DFT results

At the r²SCAN level, an O atom (neighbours Zn at 2.01 Å (which has 4 O), Zn at 2.01 Å (4 O), In at 2.15 Å (6 O), In at 2.24 Å (6 O); 2.38 Å from the defect) at an O vacancy (charge +2; the missing O was bonded to 2 In and 1 Zn; nearest metals In at 2.0 Å, In at 2.1 Å, Zn at 2.3 Å, Ga at 3.1 Å and Zn at 3.2 Å) in amorphous InGaZnO4 of low density (5.24 g/cm³) (remark: such values missed their lab check; a learned potential made the glass; includes a lasting rearrangement of the glass) shows a quadrupole coupling C_Q of ¹⁷O of -2.26 MHz and a field-gradient asymmetry η of 0.65.